{"compound": "InCl₃", "system": "isolated sheet", "method": "HSE06@PBE", "ionization energy [eV]": 9.17}
{"compound": "A15 Mo3Os", "space_group": "Pm-3n", "system": "+2.4% biaxial strain in the (001) plane, other dimensions held", "method": "GGA-PBEsol", "average nearest-neighbor distance [Å]": 2.574, "smallest first-neighbour distance of osmium [Å]": 2.777, "distance from osmium to the furthest atom in its first coordination sphere [Å]": 2.828}
{"compound": "PbTiN₂", "space_group": "P4/nmm, no. 129", "method": "vdW-DF", "computed energy band gap [eV]": 0.23}
{"compound": "IrPtCu", "space_group": "P3m1", "method": "GGA-PBEsol", "volume per atom [Å^3/atom]": 13.6}
{"compound": "LiTaO₃", "space_group": "Cmcm, no. 63", "experiment": "LiTaO3 (R3c): static permittivity = 45 (single crystal)", "method": "GGA-PBE", "total (electronic + ionic) dielectric constant": 9.0}
{"compound": "SrPbTi2O6", "space_group": "P4/mmm", "system": "+0.75% biaxial strain in the (001) plane", "method": "mBJ", "remark": "doubtful", "harmonic average of the effective mass of holes over crystal directions [m0]": 1.688}
{"compound": "Ba₂Sb₂O₅", "space_group": "P2₁/c, no. 14", "system": "biaxially strained by -1% in the (001) plane", "method": "GGA-PBE", "volume per atom [Å^3/atom]": 18.3}
{"compound": "ordered GaAs₀.₅Sb₀.₅", "space_group": "Ima2, no. 46", "method": "PET-MAD-S 1.6 (machine-learned potential)", "volume per atom [Å^3/atom]": 25.8}
{"compound": "ordered Rb₀.₅Li₀.₅CdCl₃", "space_group": "P4/mmm, no. 123", "system": "at p = 3 GPa", "method": "PW91", "volume per atom [Å^3/atom]": 26.1}
{"compound": "cubic BaTiO₃", "method": "AM05+SOC", "remark": "doubtful: it includes the strain energy of another functional's geometry", "ΔE relative to R3m [meV atom⁻¹]": 8.10}
{"compound": "ordered Mg₀.₅Zn₀.₅Se", "space_group": "Cm, no. 8", "system": "-1.2% uniaxial strain parallel to [001]", "method": "PET-OMat-S (machine-learned potential)", "strain-induced change in total energy [meV atom⁻¹]": 0.642, "uniaxial normal stress (compression negative) [GPa]": -0.669}
{"compound": "AgCuMn2As2", "space_group": "P-4m2", "method": "SevenNet-l3i5 (machine-learned potential)", "volume per atom [Å^3/atom]": 16.1}